Computed values

According to r2SCAN, In3Pd2Sc in Pmc21 has a second-order elastic constant C44 of 30.5 GPa, a second-order elastic constant C55 of 51.1 GPa and a second-order elastic constant C66 of 39.9 GPa.
At the r²SCAN+rVV10 level, K2HgSe2 in C2/m shows a theoretical smallest direct gap of 2.13 eV and a theoretical band gap in the presence of spin-orbit coupling of 1.92 eV.
At the r²SCAN+U level, Ba8CaY3Cu12O24 in C2/m shows a theoretical band gap E_g of 0.00 eV.
At the r2SCAN level, Ba2Mg4AgGe3 in P-4m2 shows an ε″ (interband, 3 eV) of 17 and an ε″ (interband, 5 eV) of 4.8.
At the r2SCAN level, MoRuY in Imma shows a shear modulus G of 38.0 GPa, a modulus of elasticity of 106 GPa, a Poisson's ratio of 0.39, a ρ of 8.49 g/cm3, an inverse volume compressibility of 163 GPa and a universal anisotropy index A^U of 0.95.
At the r2SCAN level, Rb2KAgF6 in I4/m shows an Ag–F nearest-neighbor distance of 2.07 Å, a K–F nearest-neighbor distance of 2.52 Å and a Rb–F nearest-neighbor distance of 2.88 Å.
At the r2SCAN level, CuGa2 in I4/mcm shows an ε″ (interband, 0.5 eV) of 58, an ε″ (interband, 0.75 eV) of 36, an ε″ (interband, 1 eV) of 31, an ε″ (interband, 1.25 eV) of 26, an ε″ (interband, 1.5 eV) of 28 and an ε″ (interband, 2 eV) of 31.
According to r²SCAN+rVV10 shifted to the HSE06 gap, C4H4ILiO5 in P21/c has a direct absorption onset at α = 1 μm⁻¹ of 3.65 eV, a theoretical excess of the optical onset over the energy gap of 0.11 eV, a direct absorption onset at α = 10 μm⁻¹ of 3.77 eV, a direct absorption coefficient at 589 nm of 0.00 per μm and a maximum theoretical PV efficiency for a 0.5-micrometer-thick absorber (direct absorption only) of 0.7 %.